{"compound": "ordered Mg₀.₁₂₅Zn₀.₈₇₅Se", "space_group": "F4̄3m, cubic", "system": "Sb(Zn) center, an ordered alloy, on the 4b site with 4 Se neighbours at a mean 2.47 Å", "method": "r²SCAN", "shortest Sb–Se separation, defect charge +2 [angstrom]": 2.66, "off-centre displacement of the Sb atom at charge +2 [angstrom]": 0.01, "shortest Sb–Se separation, defect charge 0 [angstrom]": 2.73, "off-centre displacement of the Sb atom at charge 0 [angstrom]": 0.80, "shortest Sb–Zn separation, defect charge -1 [angstrom]": 2.59, "off-centre displacement of the Sb atom at charge -1 [angstrom]": 0.79}